Task: estimate the RPBE ΔSCF on r²SCAN+rVV10 geometries result for an O atom (in C6H15O3Si; bonded to C and Si; one of 2 alike) of reacted Si(OEt)4 (split into C6H15O3Si (on Mo and O) and C2H5O (on Mo)) on Mo(110), with half a layer of O in threefold hollows (2×1) (coverage 0.89 per nm²) (remark: its lab check passed, but had no case like this; other products may be lower; the hole is probably overscreened in this small cell).
Answer: O 1s core-electron binding energy (CEBE) from EF on a scale anchored to one measured line 532.56 eV

Task: estimate the HSE result for the aluminum–fluorine complex (Al_Si–F_O) in low quartz (SiO2) (charge +1, spin 1/2, about C1 symmetry, nucleus: Si with 4 O at 1.60 to 1.63 Å, 3.65 Å from the atom with the most spin) (remark: HSE06, which gave the structure, may spread the hole too far; the isotropic part lacks core polarization).
Answer: ²⁹Si principal hyperfine coupling constant (smallest in magnitude) 12.7 MHz, ²⁹Si hyperfine parameter A2 (principal values ordered by magnitude) 13.9 MHz and largest-magnitude principal component of A(²⁹Si) 14.2 MHz

Task: estimate the HSE result for germanium-site copper in rutile GeO2 (energetically preferred configuration in each charge state) (remark: the supercell may bias an open shell's anisotropy; not checked against measurements).
Answer: (-1/-2) charge transition level above the VBM at -1.5% hydrostatic volume change 2.665 eV, (-1/-2) charge transition level above the VBM at +1.5% hydrostatic volume change 2.380 eV, CTL (-1/-2) referenced to the valence band edge, +2% in-plane biaxial strain on (001) 2.201 eV, (-1/-2) charge transition level above the VBM at -1% strain under uniaxial stress along [100] 2.573 eV and (-1/-2) charge transition level above the VBM at +1% strain under uniaxial stress along [100] 2.482 eV

Q: What does CCSD(T)//PBE0-D3(BJ) give for the gas-phase reaction SnCl3(OiPr) → SnCl3 + OiPr (remark: not checked against measurements)?
A: The BDE_298 is 323.3 kJ/mol.

Q: What does HSE06 on r²SCAN geometries give for an O atom (bonded to 1 In, 1 Ga and 1 Zn; 3.60 Å from the defect) at an O vacancy (charge 0; the missing O was bonded to 1 In and 3 Zn; nearest metals Zn at 1.8 Å, In at 1.9 Å, Zn at 2.3 Å and Zn at 2.7 Å) in InGaZnO4 (amorphous, low density, 5.24 g/cm³) (remark: such values missed their lab check; a learned potential made the glass)?
A: The C_Q(¹⁷O) is 4.96 MHz.

Task: estimate the ωB97M-V//ωB97X-D3(BJ) result for the gas-phase dissociation FeCpEt(CO)⁺ → FeEt(CO) + Cp⁺ (remark: not checked against measurements).
Answer: fragmentation energy at 0 K 4.78 eV

Task: estimate the harmonic transition-state theory on RPBE//rev-vdW-DF2 result for the reaction cyclo[CCHCHCHCH]* → cyclo[CCCHCHCH]* + H* on Al/Rh-terminated RhAl(110).
Answer: 200 °C forward rate constant, log10(k/s⁻¹) 9.2, 300 °C forward rate constant, log10(k/s⁻¹) 10.0, 400 °C forward rate constant, log10(k/s⁻¹) 10.5 and base-10 logarithm of the per-site reverse rate constant in s⁻¹ at 300 °C and unit coverages 5.9

Q: What does r²SCAN ΔSCF on HSE06 geometries give for an Al atom (bonded to 4 O at 1.68 to 1.81 Å; 4.1 Å into the amorphous Al2SiO5 from the interface at the N face (000-1) of GaN) in a stack of GaN(0001) with an overlayer of Al2SiO5 (remark: atoms' shifts narrowly missed their lab check; one small model of the interface; the frozen core made Al's shifts 12% off in test molecules)?
A: The Al 2p binding energy shift relative to the average inside the amorphous Al2SiO5 is -0.44 eV.

Q: What does harmonic transition-state theory on RPBE//rev-vdW-DF2 give for the reaction Mo((CH3)3CN)* → Mo* + (CH3)3CN* on Mo/N-terminated β-Mo2N(001) (remark: the barrier may be too low, as DFT didn't follow the whole path)?
A: The base-10 logarithm of the per-site reverse rate constant in s⁻¹ at 300 °C and unit coverages is 9.9.

Q: What does ωB97M-V without VV10//ωB97X-D3(BJ) give for gaseous Zn(OSiMe3) (name: (trimethylsiloxo)zinc)?
A: The electric dipole moment is 1.75 D.

Q: What does r²SCAN+rVV10//rev-vdW-DF2 give for the reaction OCHNCHC(O)O* → CHNCHO* + CO2* on Cu(111) (remark: the same calculation in rev-vdW-DF2 missed its lab check)?
A: The energy barrier for the surface reaction from the adsorbed initial state is 1.13 eV.

Q: What does a collision-limit estimate on CCSD(T)//PBE0-D3(BJ) give for the gas-phase reaction Ni(CO)3(NCMe) → Ni(CO)3 + MeCN (NCMe: acetonitrile) (remark: not checked against measurements)?
A: The upper-limit estimate of log10(k∞ / s⁻¹) at T = 200 °C is 9.0, the upper-limit estimate of log10(k∞ / s⁻¹) at T = 300 °C is 10.5 and the upper-limit estimate of log10(k∞ / s⁻¹) at T = 400 °C is 11.5.